{"compound": "Pt2Sr", "space_group": "Fd-3m, #227", "system": "Ba atom occupying a Sr lattice site (Ba_Sr), 1 in 8", "method": "GGA-PBE", "density of electronic states g(E) within roughly 0.4 eV on either side of the Fermi level [states/eV per atom]": 0.562}
{"compound": "CaCuP", "space_group": "P63/mmc, #194", "system": "Mg atom occupying a Cu lattice site (Mg_Cu), 1 in 8", "method": "DFT-LDA", "remark": "doubtful: it includes the strain energy of another functional's geometry", "energy of substitution [eV]": 0.92}